Computed values

Within hybrid DFT (HSE06), NbAuAl (space group Cmcm, no. 63) is found to have an atomic volume of 16.6 Å^3/atom.
Within MACE-MPA-0 (machine-learned potential), CoNi3Cu2Sn2 (space group Fmmm, no. 69) is found to have an atomic volume of 13.3 Å^3/atom.
Within PET-OMAD-S (machine-learned potential), ordered ScSb0.2P0.8 (space group Immm, no. 71) (remark: without LO-TO splitting) is found to have an ω_max(Γ) of 341 cm-1.
CoPdGe4 (space group R-3m, no. 166) ((0001) in-plane biaxial strain of -3%) was studied in PET-OMat-S (machine-learned potential), where its atomic volume equals 16.4 Å^3/atom.
ordered ZnS0.5Se0.5 (space group I-42d, no. 122) ((110) in-plane biaxial strain of -0.5%) was studied in hybrid DFT (HSE06), where its min. optical phonon freq. at Γ (imag. as negative) equals 79.95 cm-1.
AgIr2CuAl4 (space group P4mm, no. 99) was studied in DFT (r2SCAN), where its E_form equals -0.56 eV atom⁻¹.
Within DD-RSH-CAM, CaTlInBrCl3 (space group Cm, no. 8) is found to have a computed bandgap energy of 5.06 eV.
Within DFT (PBEsol), CsZnSb (space group P6_3/mmc, no. 194) is found to have a min. optical phonon freq. at Γ (imag. as negative) of 35.68 cm-1.
Within DFT (r2SCAN), Ir2CuAl (space group Fm-3m, no. 225) is found to have a cell length a of 5.949 angstrom, a ρ_calc of 14.98 g/cm³ and an average nearest-neighbor distance of 2.576 angstrom.
V2CSb (space group P6_3/mmc, no. 194) was studied in hybrid DFT (HSE06), where its min. optical phonon freq. at Γ (imag. as negative) equals 67.44 cm-1.
ordered Cd0.5Zn0.5Se0.25Te0.75 (space group Pmm2, no. 25) was studied in DFT (r2SCAN), where its E_form equals -0.60 eV atom⁻¹.
ordered AlP0.5As0.25Sb0.25 (space group Amm2, no. 38) ((001) in-plane biaxial strain of -1.5%) was studied in PET-OMat-S+D3(BJ) (machine-learned potential), where its strain energy equals 3.273 meV/atom and its average in-plane stress (tensile positive) equals -1.566 GPa.
In2Ga5P3As4 (space group R3m, no. 160) was studied in vdW-DF3-opt2 (remark: doubtful: it includes the strain energy of another functional's geometry), where its E_form equals -0.30 eV atom⁻¹.
Within r2SCAN+SOC, LaTa2Ru3 (space group P4/mmm, no. 123) is found to have a density of states within about 0.4 eV of the Fermi energy of 0.553 states/eV per atom.
CdMnSn (space group P4/nmm, no. 129) was studied in optB86b-vdW (remark: not the ground state), where its magnetic moment equals 0.00 μ_B/atom.
BaCa2S3 (space group Immm) was studied in HSEsol, where its min. optical phonon freq. at Γ (imag. as negative) equals 92.01 cm-1.